| Formula | Functional | Remark | Δ<sub>diss</sub>H(298 K) [kJ mol⁻¹] |
|---|---|---|---|
| gas-phase reaction Ir2Cl6 → 2 IrCl3 | r²SCAN+rVV10//PBE0-D3(BJ) | not checked against measurements; an entropy counts only the lowest spin's states; a ground state's spin is unsure | 240.7 |